According to DFT (PBEsol), trigonal In₂GaP₂Bi in P3m1 (-1% biaxial strain in the (0001) plane, indexed on the ordered cell) has a density of states within about 0.4 eV of the Fermi level of 0.072 states/eV per atom. According to DFT (PBEsol), a (110)-oriented surface of tetragonal Co₃Mn in P4/mmm (5.9 Å thin film) has a surface energy of 2.61 J/m². According to DFT-LDA, substitutional Cl on the S site (Cl_S) in hexagonal VSSe in P6₃mc (1-in-8 replacement) (remark: doubtful) has a net spin moment of the cell of 1.589 μB. At the PET-OMat-S (machine-learned potential) level, substitutional Fe on the In site (Fe_In) in tetragonal Al₂InN₂As in I-4m2 (1-in-5 replacement) shows a substitution energy of 0.44 eV. At the DFT-LDA level, a neutral Ir vacancy defect (Vac_Ir) in B2 IrLu (calculated in a cell of 32 atoms) (remark: doubtful: the average over energy may be far from the value at the Fermi level itself, and can even change the other way) shows a density of states within about 0.4 eV of the Fermi level of 0.443 states/eV per atom. According to PET-MAD-S 1.6 (machine-learned potential), monoclinic Cd₃MgS₂Se₂ in Cm has a lowest optical phonon at the zone centre (negative if imaginary) of 39.72 cm⁻¹. According to DFT-LDA, a neutral H vacancy defect (Vac_H) (site 2 of 2) in orthorhombic lithium hydrosulfide in Pmc2₁ (24 atoms per supercell, pure elements as reference) (remark: doubtful: it includes the strain energy of another functional's geometry) has a defect formation energy of 1.86 eV. According to DFT (PBE), WC-type molybdenum mononitride has a density of states within about 0.2 eV of the Fermi level of 0.556 states/eV per atom and a mean Fermi velocity of 6.167 10⁵ m/s. According to PBE+D4, the (100) surface of Ga2NP in Pmn21 (5.2 Å film) has an electron affinity of 4.03 eV. At the DFT (PBE) level, a (11-20)-oriented surface of trigonal AlGaInAs₃ in P3m1 (4.1 Å thin film) shows an electron affinity of 3.62 eV. At the DFT (PBEsol) level, monoclinic Zr₅Hf₃C₂N₆ in Pm shows a volume of 11.9 Å³ per atom. According to DFT-LDA, a (0001)-oriented surface of hexagonal Hg₃Li in P6₃/mmc (4.7 Å thin film) has a work function of 4.24 eV.